Computed values

Hf3TeSe [Cmcm, no. 63] was studied in HSE12s (remark: doubtful: it includes the strain energy of another functional's geometry), where its formation energy referenced to the I4/mmm phases of Hf3Te2 and Hf3Se2 equals 6.278 meV atom⁻¹.